Calculated properties

r2SCAN+D3(BJ) gives Sc₂MgTe₄ in R3̄m a mean electron mass of 0.59 electron masses.
HSE gives FrBa2F5 in I4/mmm a mean electron mass of 0.47 electron masses.
WC gives Be₂Ge₂P₃Sb in C2 a mean electron mass of 0.32 electron masses.
GGA-PBEsol gives BiK₃F₆ in R3 a mean electron mass of 1.41 electron masses.
GGA-PBEsol predicts that CrCoCu₂O₄ in C2/m (remark: doubtful) has a mean electron mass of 0.83 electron masses.
LDA predicts that PbCaS2 in R-3m has a mean electron mass of 0.26 electron masses.
r²SCAN predicts that V₂K₂Br₅Cl in Amm2 (remark: not the ground state; doubtful) has a mean electron mass of 1.01 electron masses.
r2SCAN+rVV10 predicts that Pb3S2Se in C2/c (remark: doubtful) has a mean electron mass of 0.16 electron masses.
r²SCAN predicts that Al₆P₂As₃Sb in P4̄m2 (remark: doubtful) has a mean electron mass of 0.36 electron masses.
r²SCAN gives Ba₂BN₂H in R3̄m a mean electron mass of 1.04 electron masses.
WC gives TiSiC₂ in P4̄m2 a mean electron mass of 0.51 electron masses.
HSE gives Hf₂SnSiO₈ in Immm a mean electron mass of 0.41 electron masses.
vdW-DF3-opt2 predicts that Na2Al2S3Te in C2 has a mean electron mass of 0.26 electron masses.
rVV10 gives YPSe₄ in P1̄ a mean electron mass of 0.60 electron masses.
LDA predicts that MgZnO2 in R3m (+1% biaxial strain in the (0001) plane) has a mean electron mass of 0.25 electron masses.
r²SCAN predicts that CuAuSb₂Se₄ in I4̄ has a mean electron mass of 0.60 electron masses.
GGA-PBEsol predicts that In₂Ga₂TeS₃Se₂ in P1 has a mean electron mass of 0.14 electron masses.
r2SCAN+SOC gives AlGaPSb in I2₁2₁2₁ a mean electron mass of 0.17 electron masses.
GGA-PBEsol predicts that AlCa₂LiO₄ in I4̄2m has a mean electron mass of 0.44 electron masses.
HSE gives SnCdAgCuS₄ in I4̄ a mean electron mass of 0.15 electron masses.
r2SCAN+D4+SOC gives ordered Ga₀.₂Al₀.₈As in Cm (remark: doubtful) a mean electron mass of 0.33 electron masses.
vdW-DF2 predicts that BeCdZn2S4 in Amm2 has a mean electron mass of 0.18 electron masses.
r²SCAN gives Ba2PtO4 in Cmmm (remark: doubtful) a mean electron mass of 2.36 electron masses.
optB86b-vdW predicts that ZnLiNaTe₂ in P3m1 has a mean electron mass of 0.11 electron masses.
SG4 gives Al₂GaScInN₅ in Cm a mean electron mass of 0.29 electron masses.
SCAN+rVV10 predicts that MgZnCd2S2Se2 in Pm has a mean electron mass of 0.16 electron masses.
AM05 predicts that Ga₅BN₆ in P3m1 has a mean electron mass of 0.22 electron masses.
LDA gives Al₆Si₅ in R3̄c a mean electron mass of 0.25 electron masses.
LDA gives AlScYN₃ in P3m1 (remark: doubtful: the gap is so narrow that the bands may be inverted) a mean electron mass of 0.28 electron masses.
SCAN+rVV10 gives ZnCa₂Te₃ in P3̄m1 a mean electron mass of 0.36 electron masses.
r²SCAN gives ZrSnSiGeO₇ in P1 (remark: doubtful) a mean electron mass of 1.73 electron masses.
rev-vdW-DF2 predicts that In₂Mg₂Se₅ in P3̄m1 has a mean electron mass of 0.09 electron masses.